orthorhombic Mo7Ta (space group Cmmm) / DFT (PBEsol) / elastic Debye temperature 424.8 K
cubic ordered Mg1.75Zn0.25Ge (space group P-43m) / hybrid DFT (HSE06) / elastic Debye temperature 427.0 K
monoclinic Na2HOCl (space group P2_1/m) / MACE-MPA-0 (machine-learned potential) / elastic Debye temperature 258.1 K
monoclinic ordered BeZn0.5Cd0.5S2 (space group Pm) / optPBE-vdW / elastic Debye temperature 400.7 K
tetragonal RbAg2PS4 (space group I-42m) / SOGGA / elastic Debye temperature 211.7 K
monoclinic AlZnNi3Ca (space group P2/m) / DFT (PBEsol) / elastic Debye temperature 430.9 K
tetragonal GaAuMg2Se4 (space group I-42m) / DFT (PBEsol) / elastic Debye temperature 200.6 K
ZrPd2Au (space group I4/mmm) / hybrid DFT (HSE06) / elastic Debye temperature 314.3 K
orthorhombic NiHfGe (space group Pnma) / DFT (r2SCAN) / elastic Debye temperature 387.3 K
CsRhSe2 (space group R3m) / DFT (PBEsol) / elastic Debye temperature 242.9 K
orthorhombic ZrTa2Si6 (space group C222) / DFT (PBEsol) / elastic Debye temperature 569.6 K
orthorhombic Sc2SSe2 (space group Immm) / DFT (PBEsol) / elastic Debye temperature 348.2 K